Relaxed structures from a DFT study of Ge on In's site at the In core of the perfect 60° dislocation in InP (F-43m)

They can include metastable forms and reference structures, such as a clean host or a free molecule. Learned potentials proposed many of the starting structures, and made any amorphous part.

The defect in the dipole's cell (GeIn287P288, charge -1), relaxed in r2SCAN:
576
Lattice="19.6787 -20.5315 -0.9592 23.5939 20.5315 0.4259 0 0 16.707" pbc="T T T"
P 23.93 -3.85 -0.06
In 19.05 -2.98 -0.065
In 26.342 -2.981 -0.052
P 16.709 -3.891 0.041
P 21.709 -7.259 0.126
P 29.094 -7.177 0.138
In 24.116 -6.407 0.093
P 31.587 -3.537 0.081
P 21.51 -17.53 0.211
In 23.969 -16.657 0.205
P 24.137 -14.089 0.225
In 26.583 -13.252 0.231
P 26.644 -10.666 0.193
In 21.775 -9.818 0.201
In 29.079 -9.788 0.218
In 16.9 -6.431 0.209
In 31.519 -6.185 0.19
P 11.423 -0.636 0.238
In 16.792 -16.69 0.266
P 16.946 -14.135 0.338
In 19.34 -13.245 0.264
P 19.375 -10.689 0.262
In 14.605 -9.874 0.4
P 14.544 -7.341 0.41
In 34.23 -2.842 0.372
P 12.22 -10.751 0.539
In 12.065 -3.089 0.453
In 9.827 -6.62 0.644
P 42.166 -0.471 0.579
P 35.03 -0.387 0.623
In 37.477 0.394 0.576
P 7.413 -7.337 0.771
P 9.805 -4.132 0.801
P 37.997 2.928 0.77
In 5.359 -2.935 0.932
In 35.853 7.261 0.891
In 31.445 0.821 1.011
Ge 33.4 4.083 1.004
P 33.437 6.42 1.014
P 6.046 -0.449 1.141
In 1.334 0.466 1.104
In 31.012 10.678 1.116
In 8.576 0.384 1.164
P 9.212 2.9 1.195
P 31.193 3.395 1.177
In 28.635 7.384 1.226
P 28.606 9.904 1.234
In 11.796 3.611 1.281
P 11.772 6.258 1.258
P 26.302 6.42 1.326
In 14.187 7.216 1.324
P 14.206 9.831 1.258
P 21.485 9.812 1.347
In 16.644 10.677 1.325
In 23.883 10.692 1.317
P 23.95 13.25 1.346
P 16.725 13.259 1.32
In 26.342 14.157 1.303
P 16.859 2.955 1.45
In 26.466 3.869 1.38
P 19.115 6.389 1.389
In 21.52 7.249 1.382
In 19.171 14.095 1.361
P 19.404 16.655 1.419
P 26.545 16.705 1.393
In 21.86 17.545 1.431
P 14.923 -0.558 1.47
P 24.116 2.962 1.494
In 19.268 3.823 1.484
In 17.264 0.403 1.636
P 22.151 -0.463 1.733
P 29.316 -0.341 1.749
In 24.518 0.424 1.732
P 20.281 -3.852 2.044
In 22.664 -2.988 2.003
P 27.691 -3.776 2.066
In 15.502 -3.008 2.111
In 30.122 -2.791 2.088
P 25.379 -7.236 2.192
In 20.486 -6.402 2.207
In 27.801 -6.351 2.206
P 17.921 -17.573 2.348
In 20.34 -16.661 2.305
P 20.519 -14.102 2.347
In 22.937 -13.231 2.314
P 22.991 -10.665 2.291
P 30.278 -10.716 2.318
In 25.414 -9.809 2.273
P 18.106 -7.281 2.297
P 32.729 -7.147 2.298
In 15.797 -13.246 2.436
In 18.182 -9.828 2.354
In 35.2 -6.368 2.441
P 15.8 -10.707 2.476
In 13.362 -6.489 2.511
P 13.224 -3.968 2.519
P 35.391 -3.794 2.478
In 11.048 -9.92 2.646
In 37.907 -2.992 2.55
P 11.015 -7.412 2.713
P 38.588 -0.492 2.666
In 41.026 0.424 2.665
In 33.697 0.639 2.655
In 36.877 3.903 2.826
In 6.287 -6.446 2.879
In 8.777 -3.177 2.918
P 34.443 3.167 2.871
P 6.377 -3.911 3.001
P 37.003 6.43 2.968
In 32.237 7.333 3.125
P 2.459 -0.428 3.19
In 4.925 0.462 3.226
P 32.226 9.852 3.171
P 9.529 -0.735 3.283
P 5.475 2.994 3.252
In 7.987 3.799 3.279
In 29.942 4.089 3.284
P 8.104 6.385 3.283
P 29.834 6.597 3.306
In 10.569 7.195 3.333
In 27.436 10.741 3.336
In 13.003 10.762 3.329
In 13.56 0.258 3.434
P 13.139 2.841 3.392
P 15.451 6.372 3.429
In 25.112 7.278 3.418
P 17.861 9.812 3.42
P 25.065 9.831 3.402
In 20.282 10.667 3.436
P 20.364 13.232 3.448
P 27.478 13.276 3.383
In 22.78 14.112 3.443
P 27.671 3.032 3.478
In 15.556 3.784 3.506
P 22.732 6.395 3.477
In 17.875 7.235 3.468
P 23.013 16.668 3.513
In 25.432 17.592 3.494
P 20.521 2.968 3.593
In 22.905 3.84 3.567
P 18.54 -0.458 3.769
In 20.914 0.423 3.788
In 28.092 0.516 3.771
P 25.759 -0.447 3.853
P 23.939 -3.839 4.116
In 19.054 -2.975 4.112
In 26.352 -2.964 4.115
P 16.712 -3.882 4.218
P 31.578 -3.535 4.242
P 21.713 -7.255 4.301
P 29.094 -7.175 4.31
In 24.12 -6.399 4.266
P 21.505 -17.531 4.388
In 16.749 -16.69 4.426
In 23.966 -16.658 4.382
P 24.135 -14.09 4.402
In 26.582 -13.252 4.406
In 19.334 -13.245 4.438
P 19.374 -10.688 4.437
P 26.644 -10.665 4.369
In 21.775 -9.815 4.376
In 29.079 -9.787 4.391
In 16.908 -6.42 4.386
In 31.519 -6.188 4.356
P 11.425 -0.637 4.415
P 16.938 -14.135 4.513
In 34.203 -2.821 4.541
In 14.624 -9.852 4.578
P 14.552 -7.323 4.587
In 12.066 -3.09 4.63
P 12.245 -10.716 4.717
P 42.152 -0.468 4.748
P 34.933 -0.314 4.705
In 37.422 0.427 4.722
In 9.828 -6.622 4.821
P 7.417 -7.349 4.943
P 37.93 2.956 4.914
P 9.806 -4.134 4.977
In 5.361 -2.936 5.11
In 33.433 4.068 5.092
In 35.857 7.3 5.073
P 33.442 6.572 5.194
P 6.051 -0.451 5.317
In 8.58 0.385 5.341
In 1.324 0.466 5.278
P 31.081 3.226 5.345
In 31.024 10.661 5.285
P 9.213 2.901 5.373
P 11.773 6.259 5.434
In 28.645 7.377 5.413
P 14.207 9.834 5.432
P 28.614 9.897 5.413
In 11.796 3.612 5.458
P 26.305 6.428 5.509
In 14.188 7.217 5.5
P 21.485 9.812 5.525
In 16.644 10.682 5.5
In 23.884 10.691 5.498
P 23.952 13.248 5.525
P 16.725 13.265 5.49
In 19.173 14.097 5.538
In 26.343 14.156 5.485
P 14.922 -0.556 5.648
P 16.859 2.956 5.627
In 26.469 3.882 5.563
P 19.115 6.389 5.567
In 21.52 7.25 5.562
P 19.405 16.657 5.596
P 26.547 16.704 5.571
In 21.861 17.546 5.607
P 24.121 2.966 5.669
In 19.269 3.823 5.662
In 17.263 0.404 5.815
P 22.162 -0.459 5.911
P 29.307 -0.417 5.898
In 24.529 0.429 5.906
In 31.431 0.836 6.085
P 20.286 -3.848 6.22
P 27.682 -3.795 6.242
In 22.669 -2.985 6.179
In 15.503 -3.006 6.288
In 30.128 -2.881 6.278
In 25.411 -9.814 6.449
P 25.375 -7.24 6.367
In 20.49 -6.399 6.384
In 27.799 -6.369 6.382
P 17.894 -17.566 6.511
In 20.322 -16.662 6.473
P 20.514 -14.103 6.521
In 22.933 -13.233 6.489
P 22.988 -10.667 6.466
P 30.278 -10.715 6.493
In 18.188 -9.824 6.531
P 18.111 -7.277 6.474
P 32.729 -7.145 6.468
In 15.798 -13.241 6.615
In 35.2 -6.358 6.606
P 35.389 -3.775 6.636
P 15.807 -10.702 6.653
In 13.363 -6.484 6.69
P 13.224 -3.964 6.698
In 37.909 -2.978 6.722
In 11.049 -9.915 6.824
P 38.55 -0.468 6.814
In 41.005 0.43 6.828
P 11.017 -7.407 6.892
In 34.04 0.66 6.919
In 36.919 3.908 7.048
In 6.29 -6.453 7.052
In 8.778 -3.179 7.095
P 37.007 6.438 7.144
P 6.379 -3.917 7.176
P 34.531 3.153 7.172
In 32.254 7.361 7.309
P 2.464 -0.427 7.357
In 4.929 0.461 7.399
P 5.473 2.994 7.428
P 32.221 9.875 7.366
P 9.528 -0.736 7.46
In 7.986 3.799 7.456
In 29.925 4.051 7.456
P 8.103 6.385 7.459
P 29.861 6.564 7.476
In 10.569 7.195 7.508
In 27.443 10.732 7.517
In 13.004 10.762 7.503
In 13.558 0.258 7.61
P 13.139 2.842 7.569
P 15.45 6.372 7.605
In 17.874 7.236 7.644
In 25.113 7.278 7.603
P 17.861 9.812 7.593
P 25.068 9.83 7.582
In 20.282 10.667 7.613
P 20.365 13.232 7.623
P 27.481 13.269 7.561
In 22.781 14.112 7.62
P 27.649 3.014 7.668
In 15.557 3.785 7.684
In 22.909 3.839 7.746
P 22.734 6.395 7.655
P 23.014 16.669 7.687
In 25.432 17.594 7.669
P 20.524 2.969 7.77
P 18.542 -0.456 7.945
P 25.773 -0.463 8.025
In 20.917 0.424 7.964
In 28.101 0.503 7.963
P 23.939 -3.842 8.294
In 19.055 -2.974 8.289
In 26.354 -2.982 8.3
In 24.12 -6.402 8.445
P 16.714 -3.882 8.395
P 31.581 -3.561 8.435
P 26.641 -10.668 8.545
P 21.714 -7.255 8.478
P 29.091 -7.183 8.489
In 31.521 -6.212 8.538
P 21.493 -17.525 8.559
In 16.78 -16.685 8.624
In 23.957 -16.657 8.555
P 24.133 -14.09 8.576
In 26.58 -13.254 8.582
In 19.338 -13.242 8.617
P 19.378 -10.686 8.616
In 21.777 -9.815 8.554
In 29.078 -9.795 8.569
In 16.909 -6.42 8.562
P 11.423 -0.635 8.593
P 16.943 -14.13 8.693
In 34.214 -2.879 8.733
In 14.622 -9.853 8.753
P 14.553 -7.324 8.764
In 12.065 -3.088 8.808
P 12.244 -10.721 8.894
P 42.164 -0.465 8.897
In 37.483 0.43 8.931
In 9.827 -6.621 8.999
P 35.015 -0.401 8.979
P 7.414 -7.34 9.126
P 37.974 2.958 9.132
P 9.806 -4.132 9.156
In 35.852 7.293 9.25
In 5.363 -2.941 9.286
In 33.439 4.035 9.33
In 1.333 0.469 9.441
P 33.441 6.549 9.375
P 6.048 -0.454 9.494
In 8.577 0.383 9.518
P 9.212 2.899 9.548
P 31.085 3.171 9.527
In 31.016 10.674 9.474
In 11.796 3.611 9.634
P 11.772 6.258 9.61
In 28.661 7.343 9.583
P 14.206 9.832 9.607
P 28.618 9.872 9.589
P 19.114 6.389 9.743
P 26.311 6.415 9.686
In 14.187 7.216 9.675
In 21.519 7.249 9.739
P 21.485 9.812 9.702
In 16.643 10.681 9.671
In 23.883 10.691 9.675
P 23.952 13.249 9.702
P 16.724 13.266 9.656
In 19.171 14.1 9.709
In 26.343 14.16 9.658
P 26.546 16.707 9.747
P 14.921 -0.557 9.823
P 16.861 2.957 9.804
P 24.116 2.958 9.849
In 19.273 3.824 9.84
In 26.464 3.867 9.762
P 19.405 16.662 9.764
In 21.862 17.55 9.779
In 17.261 0.404 9.989
P 22.166 -0.461 10.083
P 29.335 -0.421 10.089
In 24.537 0.423 10.081
P 20.284 -3.849 10.397
P 27.684 -3.801 10.426
In 22.668 -2.988 10.358
In 31.461 0.814 10.415
P 25.375 -7.242 10.546
In 15.503 -3.007 10.464
In 30.131 -2.891 10.47
P 22.989 -10.666 10.644
In 25.412 -9.815 10.627
In 20.489 -6.4 10.561
In 27.799 -6.375 10.563
P 17.908 -17.56 10.712
In 20.332 -16.659 10.661
P 20.518 -14.101 10.699
In 22.937 -13.232 10.667
P 30.275 -10.721 10.671
In 18.188 -9.825 10.709
P 18.11 -7.278 10.65
P 32.729 -7.159 10.652
In 15.798 -13.241 10.793
P 15.806 -10.702 10.829
In 35.204 -6.39 10.787
P 35.404 -3.817 10.82
In 13.362 -6.486 10.865
P 13.224 -3.966 10.874
In 37.918 -2.989 10.902
In 11.046 -9.919 10.997
P 38.64 -0.494 10.98
In 41.067 0.433 10.996
P 11.016 -7.41 11.069
In 6.29 -6.454 11.238
In 34.097 0.652 11.152
In 36.915 3.907 11.246
In 8.777 -3.179 11.273
P 37.008 6.437 11.323
P 6.377 -3.917 11.358
P 34.529 3.152 11.434
P 2.455 -0.423 11.532
In 32.25 7.354 11.478
P 32.219 9.869 11.546
P 9.527 -0.736 11.638
In 4.923 0.461 11.574
P 5.472 2.994 11.599
In 7.984 3.797 11.63
P 8.102 6.383 11.635
P 13.138 2.841 11.745
In 29.947 4.009 11.661
P 29.866 6.531 11.655
In 10.567 7.191 11.685
In 27.439 10.738 11.677
In 13.003 10.751 11.682
P 27.479 13.273 11.733
In 13.558 0.257 11.787
P 15.449 6.372 11.782
P 22.734 6.392 11.831
In 17.873 7.237 11.82
In 25.115 7.271 11.777
P 17.858 9.814 11.768
P 25.068 9.825 11.757
In 20.279 10.669 11.787
P 20.361 13.235 11.797
In 22.777 14.116 11.794
In 25.431 17.596 11.844
P 20.528 2.969 11.949
P 27.656 2.992 11.853
In 15.555 3.784 11.859
In 22.916 3.836 11.932
P 23.012 16.673 11.862
P 18.539 -0.458 12.118
In 20.913 0.423 12.133
P 25.766 -0.469 12.201
In 28.105 0.473 12.159
P 23.935 -3.847 12.471
In 19.054 -2.975 12.465
In 26.351 -2.986 12.483
In 24.118 -6.406 12.623
P 16.712 -3.884 12.571
P 31.59 -3.566 12.614
P 21.51 -17.53 12.737
In 23.969 -16.658 12.732
P 26.642 -10.669 12.722
In 21.775 -9.817 12.732
In 29.078 -9.796 12.747
P 21.711 -7.257 12.656
P 29.091 -7.186 12.669
In 16.907 -6.422 12.739
In 31.521 -6.213 12.719
In 16.761 -16.686 12.819
P 24.136 -14.091 12.754
In 26.582 -13.255 12.76
In 19.34 -13.244 12.794
P 19.375 -10.688 12.794
P 11.423 -0.638 12.77
P 16.945 -14.132 12.869
In 14.62 -9.856 12.929
P 14.551 -7.326 12.94
In 34.23 -2.899 12.907
In 12.065 -3.091 12.984
P 12.242 -10.723 13.068
P 35.182 -0.47 13.106
P 42.165 -0.466 13.094
In 37.593 0.419 13.088
In 9.827 -6.623 13.175
P 7.417 -7.353 13.308
P 9.805 -4.134 13.333
P 37.946 2.962 13.344
In 35.846 7.291 13.423
In 5.358 -2.935 13.462
In 1.334 0.467 13.628
In 33.381 4.036 13.566
P 33.435 6.548 13.552
P 6.044 -0.449 13.67
In 8.574 0.384 13.694
P 9.21 2.9 13.724
In 28.643 7.374 13.727
In 31.024 10.657 13.66
P 31.059 3.125 13.758
In 11.794 3.61 13.811
P 11.771 6.257 13.788
P 14.205 9.83 13.788
P 28.612 9.895 13.753
In 23.881 10.693 13.846
P 16.724 13.257 13.844
In 26.34 14.159 13.833
P 19.113 6.389 13.919
P 26.312 6.406 13.86
In 14.187 7.215 13.854
In 21.519 7.249 13.914
P 21.483 9.813 13.876
In 16.643 10.675 13.853
P 23.949 13.251 13.876
In 19.17 14.094 13.889
P 19.409 16.655 13.946
P 26.543 16.707 13.923
P 14.922 -0.559 14
P 16.858 2.955 13.98
P 24.136 2.964 14.033
In 19.268 3.823 14.014
In 26.501 3.854 13.961
In 21.864 17.55 13.958
In 17.263 0.402 14.166
In 24.516 0.423 14.248
P 22.15 -0.465 14.253
P 29.32 -0.43 14.271
In 22.665 -2.989 14.534
P 20.281 -3.852 14.574
P 27.679 -3.806 14.604
In 15.502 -3.009 14.642
In 30.125 -2.875 14.636
P 25.371 -7.247 14.723
In 20.486 -6.402 14.738
In 27.794 -6.375 14.741
In 20.348 -16.661 14.832
In 22.938 -13.233 14.844
P 22.989 -10.669 14.821
P 30.276 -10.719 14.85
In 25.411 -9.818 14.804
P 18.107 -7.281 14.828
P 32.727 -7.153 14.835
In 31.455 0.768 14.765
P 17.931 -17.572 14.877
P 20.521 -14.103 14.877
In 18.184 -9.827 14.887
In 15.804 -13.244 14.968
P 15.801 -10.706 15.007
In 13.363 -6.488 15.042
In 35.202 -6.387 14.972
P 35.403 -3.817 15.011
P 13.224 -3.968 15.051
In 37.915 -2.991 15.077
In 11.049 -9.918 15.171
P 11.016 -7.411 15.246
P 38.625 -0.498 15.2
In 41.054 0.423 15.199
In 34.119 0.595 15.184
In 6.286 -6.446 15.407
In 8.777 -3.177 15.449
P 6.376 -3.911 15.531
In 36.862 3.913 15.465
P 37.009 6.437 15.493
P 2.457 -0.425 15.717
P 34.434 3.187 15.737
In 32.241 7.33 15.651
P 32.231 9.849 15.739
P 9.527 -0.735 15.813
In 4.924 0.463 15.754
P 5.475 2.995 15.78
In 7.987 3.798 15.809
In 29.957 4.126 15.793
P 8.103 6.384 15.813
P 29.828 6.626 15.822
P 13.138 2.841 15.922
In 10.568 7.193 15.864
In 25.114 7.277 15.944
P 17.859 9.811 15.949
P 25.064 9.829 15.929
In 27.437 10.735 15.855
In 13.002 10.757 15.862
P 27.478 13.272 15.909
In 13.559 0.257 15.964
In 15.555 3.783 16.036
P 15.45 6.371 15.959
P 22.734 6.393 16.005
In 17.874 7.235 15.998
In 20.28 10.667 15.965
P 20.362 13.233 15.976
In 22.778 14.115 15.972
P 23.011 16.672 16.042
In 25.43 17.594 16.023
P 20.52 2.965 16.122
P 27.715 2.988 16.052
In 22.905 3.835 16.099
P 18.54 -0.461 16.297
In 20.915 0.42 16.313
In 28.058 0.428 16.32
P 25.711 -0.474 16.372
